Computed values

HSE06 predicts that interstitial H near a-SiO2 on a-InGaZnO4, model 2 (5.0 Å from interface 1 in a-InGaZnO4, bonded to 1 O for q = +1 and to 2 In for q = -1) (remark: one site in one model; one charge is only metastable; the glass itself may hold the carrier; this method missed its lab check) has an ε(+1/-1) − E_VBM, a-InGaZnO4 of 3.43 eV, an E_C − E_t (+1/-1, a-InGaZnO4) of -0.80 eV, an ε(+1/-1) − E_VBM, a-SiO2 of 4.88 eV and an E_C − E_t (+1/-1, a-SiO2) of 2.60 eV.
HISS gives an O vacancy whose neighbors include 2 N in place of 2 O, near the interface of a-Al2O3 on a-InGaZnO4 (within non-crystalline Al2O3, 0.4 Å from interface no. 2) (remark: one site in one model; the defect moves or rebonds away from this site; includes a wider rearrangement of the stack; an unsure charge correction; the same calculation in HSE06 missed its lab check) an ε(+3/+2) − E_VBM, a-InGaZnO4 of 3.11 eV and an ε(+2/0) − E_VBM, a-InGaZnO4 of 3.41 eV.